Calculated properties

Q: What does r²SCAN+rVV10 give for a free-standing (011) film of 12 cation layers cut from polar orthorhombic (Pca21) ZrO2 (polar axis c, with 3 H2O taken up on each face and 1 × (H⁺ taken off on the positive face and H⁺ added on the negative face) per 38 Å² cell) (remark: not checked against measurements; some molecules are loosely bound and turn easily; sensitive to the arrangement of H; the k-mesh can miss a band edge)?
A: The χ (bulk CBM, P⁺ surface) is 1.68 eV and the depth of the bulk conduction band minimum below the vacuum level of the negative polar face is 2.25 eV.

Q: What does one-shot HSE06 on r²SCAN+rVV10 orbitals and geometries give for a polar o-phase (Pca21) Hf$_{0.5}$Zr$_{0.5}$O$_{2}$ (101) film with 4 layers of metal ions and vacuum on both sides (polar axis c, Hf and Zr in alternate planes, 1×2 cell, with 1 × (O²⁻ added on the positive face and O²⁻ taken off on the negative face) per 74 Å² cell) (remark: not checked against measurements; it may have no barrier to the lower form; only metastable; the k-mesh can miss a band edge)?
A: The χ (bulk CBM, P⁺ surface) is 1.97 eV and the depth of the bulk conduction band minimum below the vacuum level of the negative polar face is 1.95 eV.